rhombohedral MgSc2Se4 in R-3m / vdW-DF3-opt2 / hole effective mass mh* harmonically averaged over directions: 1.308 m_0
rhombohedral SiP in R-3m, -2% equibiaxial strain in (0001) / rev-vdW-DF2 / strain energy: 10.33 meV per atom / half-trace of the in-plane stress tensor (compression negative): -4.161 GPa
tetragonal Ti2Ir2BiSb in P-4m2 / PBEsol / lowest optical-branch frequency at the BZ center (negative for an imaginary mode): 76.32 1/cm
Nb3Mo5 in P-4m2 / r2SCAN / calculated energy gap: 0.0 eV
monoclinic Ag2CdGeSeTe3 in Cm / r2SCAN / calculated lowest direct bandgap: 0.185 eV
orthorhombic PbZn3Se2Te2 in Amm2 / GW (G0W0 from HSE06) / calculated lowest direct bandgap: 2.357 eV
rhombohedral Mg2Cd4ZnSe7 in R3m / r2SCAN / formation energy: -1.0 eV per atom
tetragonal Na4SeS in P4/mmm / PBEsol / bulk modulus K: 28 GPa
AlB3As4 in R3m / HLE17 / calculated energy gap: 1.0 eV
tetragonal Sr2FeO2Cl2 in I4/mmm / PBEsol (remark: without LO-TO splitting) / highest phonon wavenumber at q = 0 (without LO–TO splitting): 525 1/cm
Rb2CdZnF6 in Fm-3m / GAM / mean atomic volume: 16 A^3/atom
tetragonal MnCo2Ga3 in P4/mmm / PET-OMat-S (machine-learned potential) / mean atomic volume: 12 A^3/atom
orthorhombic RuC4O4 in Ibam / HSE06 / calculated lowest direct bandgap: 3.134 eV
TlCu3O2 in P2 / PBEsol+D3 (remark: doubtful: it includes the strain energy of another functional's geometry) / formation energy: -0.3 eV per atom
tetragonal TiV3 in P4/mmm / WC / mean atomic volume: 14 A^3/atom
tetragonal LaBiO2I2 in P4mm / TASK / calculated energy gap: 2.6 eV
tetragonal MoVAl6 in P4/mmm / LDA / formation energy: -0.3 eV per atom
tetragonal MnAlSi in I4/mmm, at the lattice parameters of MnGaSi / r2SCAN (remark: without LO-TO splitting) / highest phonon wavenumber at q = 0 (without LO–TO splitting): 501 1/cm
ZrCdNAs in R-3m / PET-OMat-S (machine-learned potential) / c44: 49.43 GPa / ν_VRH: 0.340 / longitudinal wave speed cL in a polycrystal: 4.348 km/s / speed of sound (shear waves, polycrystal): 2.140 km/s / Debye temperature (elastic): 271.9 K
monoclinic NiPt2Au9 in C2/m / LDA (remark: doubtful: it includes the strain energy of another functional's geometry) / energy of mixing ΔE_mix (reference states: PtAu3 and NiAu3, both in space group R-3m): 3.688 meV per atom
orthorhombic InAl4NAs4 in Imm2 / optB88-vdW / formation energy: -0.5 eV per atom
tetragonal Mg2Zr2Hg in I4/mmm / HSE06 / formation energy: -0.1 eV per atom
tetragonal Al2SnTe in I-42d / GW (G0W0 from HSE06) / calculated lowest direct bandgap: 1.935 eV
cubic TiMo3 in Fm-3m / rev-vdW-DF2 / density of states within about 0.2 eV of the Fermi energy: 0.786 states/eV per atom / mean carrier speed at the Fermi energy: 5.708 10⁵ m/s
rhombohedral In2Al3P5 in R-3m / PBEsol / mean atomic volume: 18 A^3/atom
Cs2SrCdBi2 in P-4m2, on the lattice of Cs2SrMgBi2 / PBEsol (remark: without LO-TO splitting) / highest phonon wavenumber at q = 0 (without LO–TO splitting): 138 1/cm
tetragonal Rb2MnCl5Br in I4mm / PBEsol / formation energy: -1.5 eV per atom
cubic CoNiZnSn in F-43m / r2SCAN (remark: doubtful) / mean atomic volume: 14 A^3/atom
trigonal VTe2 in P-3m1 / HISS / net magnetization: 0.5 μB per atom
SnMoTe4 in P-6m2 / LDA / density of states within about 0.2 eV of the Fermi energy: 0.374 states/eV per atom
rhombohedral InAl3Sb4 in R3m, at the lattice parameters of GaAl3Sb4 / SCAN+rVV10 / calculated energy gap: 0.9 eV
KLiSe in P-6m2 / SevenNet-0 (machine-learned potential) / formation energy: -1.2 eV per atom